DFT results

B₂MoO₈Ti in I-4m2, No. 119, gap: HSE06, wavelength: 589, thickness: 500
functional: r2SCAN with independent particles and HSE06's gap, at 589 nm
refractive index at 589 nm, if that lies below the direct gap: 2.64
birefringence at 589 nm, if that lies below the direct gap: 0.035

Cl₂O₅W₂ in Cmm2, No. 35, gap: own, wavelength: 589, thickness: 500
functional: r2SCAN+U+rVV10 with independent particles and r2SCAN+U+rVV10's gap, at 589 nm
refractive index at 589 nm, if that lies below the direct gap: 3.06
birefringence at 589 nm, if that lies below the direct gap: 1.636

O₇SiTiY₂ in Cm, No. 8, gap: HSE06, wavelength: 589, thickness: 500
functional: r2SCAN with independent particles and HSE06's gap, at 589 nm
refractive index at 589 nm, if that lies below the direct gap: 1.84
birefringence at 589 nm, if that lies below the direct gap: 0.031

Y2O2(O2) in C2/m, gap: HSE06, wavelength: 589, thickness: 500
functional: r2SCAN+rVV10 with independent particles and HSE06's gap, at 589 nm
refractive index at 589 nm, if that lies below the direct gap: 1.94
birefringence at 589 nm, if that lies below the direct gap: 0.152

Ba(SCN)₂ (barium thiocyanate) in C2/c, No. 15, gap: HSE06, wavelength: 589, thickness: 500
functional: r2SCAN with independent particles and HSE06's gap, at 589 nm
refractive index at 589 nm, if that lies below the direct gap: 1.95
birefringence at 589 nm, if that lies below the direct gap: 0.701

GaSn2Br5 in P-1, gap: HSE06, wavelength: 589, thickness: 500
functional: r2SCAN with independent particles and HSE06's gap, at 589 nm
refractive index at 589 nm, if that lies below the direct gap: 2.45
birefringence at 589 nm, if that lies below the direct gap: 0.090

Ca₄NaNb₃S₁₂ in P2₁/c, No. 14, gap: HSE06, wavelength: 589, thickness: 500
functional: r2SCAN with independent particles and HSE06's gap, at 589 nm
refractive index at 589 nm, if that lies below the direct gap: 2.40
birefringence at 589 nm, if that lies below the direct gap: 0.155

LiScO₂ (lithium scandium oxide) in I4₁/amd, No. 141, gap: HSE06, wavelength: 589, thickness: 500
functional: r2SCAN+rVV10 with independent particles and HSE06's gap, at 589 nm
refractive index at 589 nm, if that lies below the direct gap: 1.94
birefringence at 589 nm, if that lies below the direct gap: 0.009

S₂SnZn in Pnma, No. 62, gap: HSE06, wavelength: 589, thickness: 500
functional: r2SCAN with independent particles and HSE06's gap, at 589 nm
refractive index at 589 nm, if that lies below the direct gap: 3.05
birefringence at 589 nm, if that lies below the direct gap: 0.058